Computed values

Q: What does PBEsol give for the (110) surface of NbMo (Pm-3m) (13.6 Å film)?
A: The electronic density of states near the Fermi level (within about 0.2 eV) is 0.800 states/eV per atom.

Task: estimate the HSE06 result for a thin (001)-oriented layer of Ba2Sr2Zn (thickness t ≈ 13 Å (ordered-cell indices)).
Answer: electronic density of states near the Fermi level (within about 0.2 eV) 1.001 states/eV per atom

Task: estimate the r2SCAN result for a (11-20) film of SrCuAs (about 8 Å thick (on the ordered crystal's own axes), with Bi for the outermost As).
Answer: electronic density of states near the Fermi level (within about 0.2 eV) 0.281 states/eV per atom

Q: What does PBEsol give for the (100) face of Co3Pt (I4/mmm, tetragonal) (5.4 Å slab)?
A: The electronic density of states near the Fermi level (within about 0.2 eV) is 1.591 states/eV per atom, the spin polarization around the Fermi energy is -76.32 % and the highest spin moment of any atom is 1.951 μ_B.

Task: estimate the r2SCAN+SOC result for the (0001) face of Pt3Sn (P63/mmc, hexagonal) (9.2 Å slab).
Answer: electronic density of states near the Fermi level (within about 0.2 eV) 0.649 states/eV per atom

Task: estimate the r2SCAN result for the (110) face of InSn2Zr (P4/mmm, tetragonal) (8.2 Å slab) (remark: doubtful).
Answer: electronic density of states near the Fermi level (within about 0.2 eV) 0.551 states/eV per atom

Task: estimate the PBEsol result for the (100) surface of SrRh2Ga2 (I4/mmm) (8.6 Å film).
Answer: electronic density of states near the Fermi level (within about 0.2 eV) 0.431 states/eV per atom

Q: What does HSE06 give for the (010) face of IrScY (Pnma, orthorhombic) (12.7 Å slab)?
A: The electronic density of states near the Fermi level (within about 0.2 eV) is 0.611 states/eV per atom.

Task: estimate the PBEsol result for Ag2Pt3 (I4/mmm, tetragonal).
Answer: electronic density of states near the Fermi level (within about 0.2 eV) 1.110 states/eV per atom

Task: estimate the PBEsol result for As2CrCuSr (I-4m2, tetragonal).
Answer: electronic density of states near the Fermi level (within about 0.2 eV) 0.478 states/eV per atom, spin polarization around the Fermi energy 83.78 %, Hill-averaged shear modulus G_H 28.23 GPa, VRH-averaged elastic modulus E 73.81 GPa, C11 120.9 GPa and C12 35.61 GPa

Q: What does r2SCAN give for the (10-10) face of AlTa (P63/mmc, hexagonal) (12.6 Å slab)?
A: The electronic density of states near the Fermi level (within about 0.2 eV) is 0.516 states/eV per atom.

Task: estimate the PBEsol result for the (100) surface of La2YNi2B2N3 (I4/mmm) (3.6 Å film) (remark: doubtful).
Answer: electronic density of states near the Fermi level (within about 0.2 eV) 0.459 states/eV per atom

Task: estimate the HSE12 result for the (110) face of Mo2RhV3 (P4/mmm, tetragonal) (4.3 Å slab).
Answer: electronic density of states near the Fermi level (within about 0.2 eV) 0.612 states/eV per atom

Task: estimate the PBEsol result for the (100) surface of Sc5Al3 (I4/mmm) (10.9 Å film).
Answer: electronic density of states near the Fermi level (within about 0.2 eV) 1.288 states/eV per atom

Q: What does PBEsol give for the (110) face of ordered Hf0.2Zr0.8Zn (P4/mmm, tetragonal) (9.3 Å slab)?
A: The electronic density of states near the Fermi level (within about 0.2 eV) is 0.935 states/eV per atom.

Q: What does r2SCAN give for the (101) face of Cu2LaZn4 (I4/mmm, tetragonal) (4.0 Å slab)?
A: The electronic density of states near the Fermi level (within about 0.2 eV) is 0.662 states/eV per atom.